With BLYP, we obtain for a (110)-oriented surface of cubic NbRuNiAl in F$\bar{4}$3m (d$_{slab}$ = 10.7 Å) a vacuum work function of 3.68 eV.